Simulation summary

Na4SnSe4 (space group #114), (001) facet, 10.9 Å thick / GGA-PBEsol / specific surface energy: 0.3 J m⁻²
Cd2ZnSeTe2 (space group #36), (100) facet, 13.2 Å thick / GGA-PBEsol / specific surface energy: 0.3 J m⁻²
KIrS2 (space group #164), (11-20) facet, 14.7 Å thick / MS-PBEl (remark: doubtful: it includes the strain energy of another functional's geometry) / specific surface energy: 0.8 J m⁻²
CaLaPd4Ga2 (space group P-6m2), (11-20) surface, 10.9 Å film / PET-OMAD-S (machine-learned potential) / specific surface energy: 1.0 J m⁻²
Fe2PtNi (space group #119), (100) facet, 3.7 Å thick / GGA-PBEsol / specific surface energy: 2.5 J m⁻²
CoAu2AgIn (space group #156), (11-20) facet, 8.7 Å thick / r2SCAN+rVV10 (remark: doubtful: it includes the strain energy of another functional's geometry) / specific surface energy: 1.2 J m⁻²
Zr2CrN3 (space group Immm), (010) surface, 9.0 Å film / PET-OMat-S (machine-learned potential) / specific surface energy: 0.8 J m⁻²
AsTe2 (space group P-3m1), (11-20) surface, 14.5 Å film / r²SCAN / specific surface energy: 0.2 J m⁻²
BaCo2N2 (space group #140), (101) facet, 10.0 Å thick / r²SCAN / specific surface energy: 1.1 J m⁻²
MnNi2 (space group #141), (001) facet, 5.4 Å thick / MEAM (force field) / specific surface energy: 1.8 J m⁻²
RhPt3 (space group #221), (111) facet, 6.7 Å thick / PET-MAD-S 1.6 (machine-learned potential) / specific surface energy: 1.8 J m⁻²
Sc3AsTe (space group #11), (010) facet, 3.9 Å thick / DFT-LDA (remark: doubtful: it includes the strain energy of another functional's geometry) / specific surface energy: 1.3 J m⁻²